In3GaP4 (P-43m), (110) surface; r2SCAN+rVV10; electron affinity (semilocal DFT) 4.18 eV; IE (semilocal DFT) 5.43 eV
YSc3O6 (30-1) (P21/m); r2SCAN; electron affinity (semilocal DFT) 3.47 eV; IE (semilocal DFT) 6.66 eV
CaWO4 (calcium tungsten oxide) (I41/a), (001)-oriented surface; r2SCAN; electron affinity (semilocal DFT) 3.20 eV; IE (semilocal DFT) 7.92 eV
ZrNF (zirconium nitride fluoride) (Pmmn), (001)-oriented surface; r2SCAN+rVV10; electron affinity (semilocal DFT) 3.47 eV; IE (semilocal DFT) 5.83 eV
Pb2HfTiO6 (110) (I4mm); r2SCAN; electron affinity (semilocal DFT) 2.48 eV; IE (semilocal DFT) 5.13 eV
YBO3 (yttrium orthoborate) (Cmcm), (110)-oriented surface; r2SCAN+rVV10; electron affinity (semilocal DFT) 0.60 eV; IE (semilocal DFT) 6.46 eV
MoSeS (molybdenum sulfoselenide) (P-3m1), (0001)-oriented surface; r2SCAN+rVV10 (remark: about 0.7 eV more on a face of like energy); electron affinity (semilocal DFT) 3.95 eV; IE (semilocal DFT) 4.83 eV
scheelite-type silver pertechnetate (112) (I41/a); r2SCAN+rVV10 (remark: about 0.6 eV less on a face of like energy); electron affinity (semilocal DFT) 5.66 eV; IE (semilocal DFT) 7.22 eV
Li4Ni3Sn(PO4)4 (010) (Pm); r2SCAN+U+rVV10 (remark: from the mean of two faces 0.5 eV apart; a learned potential puts a cut that couldn't be used 0.31 J/m² lower); electron affinity (semilocal DFT) 3.14 eV; IE (semilocal DFT) 5.34 eV
CdInSbTe (R3m), (01-18) surface; r2SCAN+rVV10; electron affinity (semilocal DFT) 4.29 eV; IE (semilocal DFT) 4.98 eV
LaSc3Te6 (30-1) (P21/m); r2SCAN+rVV10; electron affinity (semilocal DFT) 5.01 eV; IE (semilocal DFT) 5.23 eV
Ra2WO5 (001) (Pnma); r2SCAN+rVV10; electron affinity (semilocal DFT) 0.69 eV; IE (semilocal DFT) 3.85 eV
ZnPdF6 (01-12) (R-3); r2SCAN+rVV10; electron affinity (semilocal DFT) 7.46 eV; IE (semilocal DFT) 9.66 eV
RhAs2 (rhodium diarsenide) (P21/c), (100)-oriented surface; r2SCAN+rVV10; electron affinity (semilocal DFT) 4.72 eV; IE (semilocal DFT) 5.13 eV
Ag2SnTeS2 (100) (Cmc21); r2SCAN+rVV10; electron affinity (semilocal DFT) 4.65 eV; IE (semilocal DFT) 5.28 eV
ErGaF6 (100) (Fm-3m); r2SCAN+rVV10 (remark: about 1.3 eV less on a face of like energy; 4f levels left out); electron affinity (semilocal DFT) 4.17 eV; IE (semilocal DFT) 11.63 eV
SrZn(CO3)2 (10-14) (R-3); r2SCAN+rVV10; electron affinity (semilocal DFT) 1.63 eV; IE (semilocal DFT) 6.36 eV
MgO (F-43m), (110) surface; r2SCAN; electron affinity (semilocal DFT) 1.95 eV; IE (semilocal DFT) 6.29 eV; vs experimental value: MgO (Fm-3m): ionisation energy 6.7 eV (MIES); MgO (rocksalt, Fm-3m): electron affinity 0.85 eV (300 K)
CsNbSBr4 (100) (C2); r2SCAN+rVV10; electron affinity (semilocal DFT) 5.10 eV; IE (semilocal DFT) 7.09 eV
defect chalcopyrite ZnGa2Te4 (I-4), (102) surface; r2SCAN+rVV10; electron affinity (semilocal DFT) 4.09 eV; IE (semilocal DFT) 5.47 eV
Pd4Te3Br4 (011) (P-1); r2SCAN+rVV10; electron affinity (semilocal DFT) 5.20 eV; IE (semilocal DFT) 5.96 eV
Y3Ge6N11 (100) (P4bm); r2SCAN (remark: a learned potential puts a cut that couldn't be used 0.36 J/m² lower; the crystal distorts in a learned potential); electron affinity (semilocal DFT) 2.02 eV; IE (semilocal DFT) 5.30 eV
clinopyroxene zinc metasilicate (010); r2SCAN; electron affinity (semilocal DFT) 3.28 eV; IE (semilocal DFT) 7.49 eV
Na2SiO3 (disodium metasilicate) (Cmc21), (100)-oriented surface; r2SCAN; electron affinity (semilocal DFT) 0.17 eV; IE (semilocal DFT) 4.81 eV
Ge3TeSe2 (11-20) (P3m1); r2SCAN+rVV10 (remark: a learned potential puts a cut that couldn't be used 0.07 J/m² lower); electron affinity (semilocal DFT) 4.19 eV; IE (semilocal DFT) 4.69 eV
Cu2ZnSiTe2S2 (100) (C2); r2SCAN+rVV10 (remark: about 0.5 eV more on a face of like energy); electron affinity (semilocal DFT) 3.34 eV; IE (semilocal DFT) 4.63 eV
GaCrTeO6 (110) (P42nm); r2SCAN+rVV10; electron affinity (semilocal DFT) 5.23 eV; IE (semilocal DFT) 6.92 eV
wolframite-type MnMoO4 (P2/c), (010) surface; r2SCAN+rVV10; electron affinity (semilocal DFT) 4.25 eV; IE (semilocal DFT) 5.38 eV
Sn2Te5 (100) (C2/m); r2SCAN+rVV10; electron affinity (semilocal DFT) 4.31 eV; IE (semilocal DFT) 4.49 eV
SrZnOSe (P63mc), (10-10) surface; r2SCAN+rVV10; electron affinity (semilocal DFT) 2.50 eV; IE (semilocal DFT) 5.15 eV
Ga2SiSe (110) (I-42d); r2SCAN+rVV10 (remark: about 0.5 eV less on a face of like energy); electron affinity (semilocal DFT) 3.80 eV; IE (semilocal DFT) 5.21 eV
Tl2O (thallous oxide) (R-3m), (0001)-oriented surface; r2SCAN+rVV10; electron affinity (semilocal DFT) 4.00 eV; IE (semilocal DFT) 4.76 eV